DFT results

| crystal | symmetry | case | functional | remark | result |
|---|---|---|---|---|---|
| Pd | Fm-3m, No. 225 | in tension along [110], other stresses relaxed | r2SCAN meta-GGA | a lower, probably false magnetic state was set aside; run without spin, though a magnetic state lies lower at the highest stress | stiffness of the softest long-wavelength acoustic wave (at 8.8% tensile strain) 6.4 GPa |
| W(110)/a-Al2O3/W(110) stack with 6.2 extra O atoms per nm² | - | W atom (bonded to 1 O at 2.08 Å and 9 W at 2.58 to 3.21 Å; in the electrode's outer plane) in a stack | r2SCAN ΔSCF | atoms' shifts narrowly missed their lab check; one small model of the interface; the stack has a lower, rebuilt form | core-level W 4f7/2 binding energy (from the Fermi level, calibrated to one measured line) 30.91 eV; core-level W 4f binding-energy shift (relative to the mean line inside the electrode) -0.20 eV |
| gas-phase reaction Si3H8 → SiH3SiSiH3 + H2 | - | - | r2SCAN+rVV10//PBE0-D3(BJ) | the same calculation in ωB97M-V missed its lab check on main-group barriers; the saddle lies below the separated products | activation enthalpy at 298 K (one step) 187.7 kJ/mol |
| SiO2/Si(111) | - | Si atom (bonded to 4 O at 1.58 to 1.65 Å; 3.1 Å from the defect's centre; 4.7 Å into the amorphous SiO2 from the interface) at interstitial H (charge +1; 5.1 Å into the amorphous SiO2 from the interface) in a stack | HSE06 ΔSCF | atoms' shifts narrowly missed their lab check; one small model of the interface; the frozen core made Si's shifts 12% too large in test molecules; includes this model's interface dipole | core-level Si 2p binding-energy shift (relative to the mean line inside the Si without the defect) 4.58 eV |
| monoclinic HfO2 | P21/c | interstitial Au, charge +2, spin 1/2, about Ci symmetry, nucleus: Hf with 7 O at 2.02 to 2.32 Å, 3.32 Å from the atom with the most spin, mean of 2 alike | HSE06 hybrid DFT | hardly checked against measurements for such a metal; this charge is never the stable one; the isotropic part lacks core polarization | isotropic ¹⁷⁷Hf hyperfine coupling a -3.38 MHz; axial ¹⁷⁷Hf hyperfine coupling b (A∥ = a + 2b) -0.11 MHz |
| GdScO3 perovskite | - | (001) film at +2% biaxial strain, space group P21/m, pseudocubic axes a ≤ b, single domain at 0 K and fixed strain | r2SCAN+rVV10 with PBEsol's Born charges and ε∞ | not checked against measurements | lowest principal static permittivity 21.2; middle principal static permittivity 27.9; highest principal static permittivity 31.5 |
| dissociation of [In(H2O)6]³⁺ into [In(OH)(H2O)5]²⁺ and H⁺ in water | - | - | ωB97M-V/SMD//B3LYP-D4 with no outer waters and a literature proton hydration energy | this method missed its lab check; the method's mean absolute error on like measurements is 4.1 log units | pKa at 25 °C -2.3; standard Gibbs energy of reaction at 25 °C -13.0 kJ/mol |
| amorphous In-Ga-Zn-O (In:Ga:Zn = 1:1:2) | - | O atom (bonded to 1 In, 1 Ga and 2 Zn; 2.57 Å from the defect) at an O vacancy holding two H (charge +2; as one H on metal and a hydroxyl; the missing O was bonded to 1 In and 3 Zn; nearest metals Zn at 2.0 Å, Zn at 2.0 Å, In at 2.1 Å, Zn at 2.4 Å and Zn at 3.6 Å) | r2SCAN meta-GGA | not checked against measurements; a learned potential made the glass; without the cell's charged background, about 0.2 eV higher per unit of positive charge; with the core hole its sign may differ | initial-state O 1s binding-energy shift (relative to its element's mean in the defect-free film) 0.53 eV; initial-state O 1s binding-energy shift (relative to the same atom without the defect) 0.40 eV |
| NH3 adsorbed on Si-terminated HfSi(210) (axes b < c < a) | - | - | r2SCAN+rVV10//rev-vdW-DF2 | the same calculation in rev-vdW-DF2 missed its lab check | adsorption energy (negative if bound) -1.43 eV |
| gaseous Li(OH) | - | - | PBE0-D3(BJ) | - | Li-O distance (centre to ligand) 1.579 Å; intrinsic atomic orbital charge on the central Li 0.94 e; Bader charge on the central Li 0.91 e |
| wurtzite GaN | P63mc, No. 186 | interstitial Be diffusion, path: the lowest for long-range travel within one plane, charge +2 | r2SCAN meta-GGA | a rival form or path lies close; not checked against measurements | lowest principal value of the saddle's elastic dipole less the ground state's orientation average (positive if it expands the crystal) -1.3 eV; middle principal value of the saddle's elastic dipole less the ground state's orientation average (positive if it expands the crystal) -1.3 eV; highest principal value of the saddle's elastic dipole less the ground state's orientation average (positive if it expands the crystal) 0.6 eV |
| Si3N4 in non-crystalline form | - | reaction Si-N + NH3 → Si-NH2 + H-N of one molecule with one Si-N bond, at one 1.74 Å bond picked as typical, with the attacked Si bonded to 4 N, and the leaving N to 3 Si at angles of 109° and 130° to the bond | rev-vdW-DF2 on r2SCAN+rVV10 geometries | not checked against measurements; a learned potential made the glass; other bonds change too | energy of the molecule beside the bond before it reacts (relative to the free gas and the empty glass) 1.38 eV |
| dehydrated a-SiO2 surface carrying free OH groups (1.4 per nm²) alongside strained, exposed Si atoms | - | Zr atom (in C9H17N2Zr; bonded to 2 N and 5 C, and to O of the surface) of reacted ZrCp(NMe2)3 (split into C9H17N2Zr (on O) and C2H6N (on Si)), coverage 0.69 per nm² | r2SCAN ΔSCF on r2SCAN+rVV10 geometries | its lab check passed, but had no case like this; one small patch, and a learned potential made the glass; the surface is metastable, as it has a lower form; its calibration, in a metal, may not carry over; other products may be lower; less sure for a transition metal in a compound | core-level Zr 3d5/2 binding energy (from the vacuum level of the adsorbate-free surface, calibrated to one measured line) 186.05 eV |
| hydroxylated monoclinic ZrO2(-111) facet bearing 4.5 bridging OH groups per square nanometer | - | MoO2Cl2 adsorbed on a full inhibitor layer of butylphosphonic acid (bound by BuPO3H2 + OH* → PC4H10O3* + H2O; 4.5 per nm²), less one molecule per cell,, 1.33 nm² cell, gas at 10 Pa | transition-state theory on rev-vdW-DF2//r2SCAN+rVV10 | not checked against measurements; the reference layer relaxed to a lower form; with estimated vibrations | log10 of the equilibrium fractional coverage by the intact molecule, ignoring reactions (400 °C) -11.1 |
| the reaction Si2H6* → 2 SiH3* on Mo(110) precovered with 8.9 Cl per nm² | - | 1.12 nm² cell | harmonic transition-state theory on RPBE//rev-vdW-DF2 | the layer rearranges into a higher form than its reference, and a lower one may exist; only an estimate, as no saddle converged | log10 of the backward rate constant in s⁻¹ (300 °C, per site at unit coverages) 9.3; log10 of the reaction probability per collision from the gas (300 °C, if the layer doesn't block it) -28.8 |
| La2Si2O7 in non-crystalline form | - | reaction La-O + H2O → La-OH + H-O of one molecule with one La-O bond, at one 2.36 Å bond picked for a low product, with the attacked La bonded to 7 O, and the leaving O to 3 La at angles of 109° and 110° to the bond | r2SCAN+rVV10 | this method missed its lab check on reaction energies; a learned potential made the glass; other bonds change too; the search is unsure in glasses with a metal; the molecule falls apart with no barrier; the attacked bond doesn't fully break | free energy of reaction (each gas at 1 bar, 25 °C) -1.42 eV; free energy of reaction (each gas at 1 bar, 400 °C) -0.82 eV; free energy of reaction (each gas at 1 bar, 900 °C) -0.07 eV |